{"formula": "CaRhP", "sg": "P2_13", "case": "(2 0 1)-oriented surface", "xc": "r2SCAN meta-GGA", "surface energy [J/m2]": 1.26}
{"formula": "SrAu2O4", "sg": "I4_1/a", "xc": "r2SCAN0", "remark": "without LO-TO splitting", "highest Γ-point phonon frequency [cm⁻¹]": 689}
{"formula": "D019 Ti3In", "sg": "P6_3/mmc", "xc": "r2SCAN, for the best-conducting or the mean polarisation", "remark": "above a zero of ε1 at 0.36 eV that is too damped to count", "energy of the lowest-lying plasmon mode for the most conducting or the mean polarization [eV]": 5.60}
{"formula": "TmZnAsO", "sg": "P4/nmm", "xc": "Boltzmann equation in r2SCAN", "off-diagonal fraction κOD/κL at room temperature (BTE, r2SCAN) [%]": 3.00, "κL,max/κL,min at room temperature (r2SCAN, BTE)": 2.71, "lowest directional κL at room temperature (r2SCAN, phonon BTE) [W/mK]": 2.57, "average phonon linewidth-to-frequency ratio at room temperature from the Boltzmann transport equation with r2SCAN [%]": 2.60, "average κL at room temperature (BTE, r2SCAN) [W/mK]": 5.50, "r2SCAN orientationally averaged lattice thermal conductivity κ_lat for 20 nm grains at room temperature [W/mK]": 2.79}